Computed values

We ran HSE06 on a substitutional silicon impurity at the vanadium site in B-V$_{2}$O$_{5}$ (site fraction 1/8) and found that its calculated widest band gap in the vicinity of the Fermi level is 2.536 eV, its calculated gap between the highest occupied and lowest unoccupied levels is 2.536 eV, its total spin magnetic moment of the cell is 1 Bohr magnetons and its maximum spin magnetic moment on a single atom is 0.805 Bohr magnetons. In the lab, undoped V2O5 (Pmmn) shows a band gap of 2.17 eV. When monoclinic intermetallic CoAu$_{5}$In$_{4}$ (Cm) is calculated with PET-OMat-S (machine-learned potential), the G$_{Hill}$ is 14.99 GPa, the Hill-averaged Young's modulus is 42.31 GPa, the ν (Hill average) is 0.412, the longitudinal wave velocity of the polycrystalline aggregate is 2.884 km s⁻¹, the transverse sound velocity v$_{t}$ of the polycrystalline aggregate is 1.118 km s⁻¹ and the Debye temperature from elastic constants is 137.2 K. We ran PBEsol on the (100) surface plane of orthorhombic intermetallic V$_{3}$W$_{3}$Mo$_{2}$ (Immm) (7.7 Å slab) and found that its mean density of states in a window of roughly ±0.2 eV centred on E$_{F}$ is 0.945 states/eV per atom. When ZnO2 (Fm-3m) is calculated with MACE-MPA-0 (machine-learned potential), the cell volume per atom is 10.5 A^3/atom. We ran PBEsol on orthorhombic intermetallic CrMoFe (Cmmm) and found that its magnetic moment per atom is 0.66 μ_B/atom. When a neutral vacant antimony site (site 2 of 2) in monoclinic Bi$_{2}$Sb$_{2}$STe$_{5}$ (Cm) (supercell size: 30 atoms, reference: pure elements) is calculated with MACE-MPA-0+D3(BJ) (machine-learned potential), the E$_{f}$ is 1.18 eV. When the (010) surface of Zr2CrN3 (Immm) (9.0 Å film) is calculated with HSE06 (remark: doubtful), the work function is 2.14 eV. We ran HSE06 on a substitutional antimony impurity at the palladium site in MoSi2-type Ti$_{2}$Pd (site fraction 1/9) and found that its substitution energy is 0.60 eV. When a substitutional antimony impurity at the gold site in cubic Ti$_{3}$AuH$_{3}$ (titanium gold hydride) (Pm-3n) (site fraction 1/4) is calculated with SG4, the substitution energy is -0.16 eV. When a neutral zinc antisite on the beryllium site (site 1 of 2) in monoclinic Be$_{2}$Cd$_{2}$Zn$_{3}$S$_{7}$ (beryllium cadmium zinc sulfide) (Cm) (supercell size: 42 atoms, reference: pure elements) is calculated with LDA (remark: doubtful: it includes the strain energy of another functional's geometry), the E$_{f}$ is 0.18 eV. We ran HSE06 on the (110) surface plane of tetragonal intermetallic CaMgAu$_{2}$ (P4/mmm) (9.7 Å slab) and found that its work function is 3.24 eV. We ran PBEsol on Lu substituting for Ba in Ba2LaRuO6 (P-1) (1 in 6) (remark: not the ground state; doubtful: differences from other cells or methods may come from unequal k-meshes, smearings or other settings) and found that its maximum spin magnetic moment on a single atom is 1.497 Bohr magnetons. We ran SevenNet-0 (machine-learned potential) on tetragonal Sr$_{4}$Cu$_{4}$Sc$_{3}$AlN$_{4}$ (I4mm) and found that its G$_{Hill}$ is 14.31 GPa, its Hill-averaged Young's modulus is 39.85 GPa, its Γ-point frequency of the computational cell's topmost phonon branch is 723.7 cm⁻¹, its mixing energy relative to SrCuAlN and SrCuScN in the P4/nmm structure is 6.097 meV/atom, its ν (Hill average) is 0.393 and its longitudinal wave velocity of the polycrystalline aggregate is 4.320 km s⁻¹. When Fe2USi2(1 0 0) (I4/mmm, no. 139) (3.9 Å thick film) is calculated with LDA, the magnetic moment per atom is 0.00 μ_B/atom. We ran PBEsol on a neutral hafnium antisite on the aluminum site in rhombohedral Ti$_{2}$Al$_{2}$Hf$_{2}$C$_{5}$ (titanium aluminum hafnium carbide) (R-3m) (33-atom host supercell) and found that its mean density of states in a window of roughly ±0.4 eV centred on E$_{F}$ is 0.303 states/eV per atom. We ran SevenNet-l3i5 (machine-learned potential) on trigonal Cs$_{2}$PbCl$_{6}$ (cesium lead chloride) (P-3m1) (remark: doubtful: it relaxed to a cell whose proportions differ from the given one's by over 8%) and found that its elastic modulus C$_{11}$ is 17.65 GPa, its elastic modulus C$_{12}$ is 8.03 GPa, its elastic modulus C$_{13}$ is 4.93 GPa, its elastic modulus C$_{33}$ is 5.53 GPa and its elastic modulus C$_{44}$ is -0.08 GPa. We ran v2-sregTM on Pb substituting for Bi in LaBiRu2O6 (R3) (1 in 4) (remark: doubtful: the average over energy may be far from the value at the Fermi level itself, and can even change the other way) and found that its mean density of states in a window of roughly ±0.4 eV centred on E$_{F}$ is 0.737 states/eV per atom. We ran PBEsol on a neutral platinum antisite on the lanthanum site in tetragonal La$_{2}$Pt$_{4}$SnSi$_{3}$ (lanthanum platinum tin silicide) (P-4m2) (30-atom host supercell) and found that its average displacement of first-nearest-neighbor atoms away from the defect site is -0.042 Å and its maximum host-atom displacement is 0.141 Å. We ran r²SCAN on Na substituting for Ca in Ba2CaTaO6 (C2/m) (1 in 4) and found that its substitution energy is 5.34 eV. When monoclinic intermetallic HfLiAu$_{3}$Hg (Cm) is calculated with HSE06, the calculated VBM–CBM gap is 0.00 eV. We ran r²SCAN on a substitutional arsenic impurity at the silicon site in tetragonal MnCo$_{2}$Si (manganese cobalt silicide) (P4/mmm) (site fraction 1/8) and found that its mean density of states in a window of roughly ±0.4 eV centred on E$_{F}$ is 0.310 states/eV per atom, its spin polarization near E$_{F}$ is 86.91 %, its total spin magnetic moment of the cell is 41 Bohr magnetons and its maximum spin magnetic moment on a single atom is 3.217 Bohr magnetons. When a substitutional bismuth impurity at the selenium site (site 5 of 6) in triclinic W$_{2}$Se$_{3}$Te (P1) (site fraction 1/12) is calculated with PET-OMat-S+D3(BJ) (machine-learned potential), the substitution energy is 1.97 eV. When a neutral vacant beryllium site (12-fold site) in tetragonal intermetallic Be$_{12}$Mo (I4/mmm) (52-atom host supercell) is calculated with r²SCAN, the mean density of states in a window of roughly ±0.4 eV centred on E$_{F}$ is 0.174 states/eV per atom. We ran r²SCAN on the (001) surface plane of orthorhombic Ag$_{2}$ClF$_{2}$ (Fddd) (7.1 Å slab) and found that its mean density of states in a window of roughly ±0.2 eV centred on E$_{F}$ is 0.408 states/eV per atom.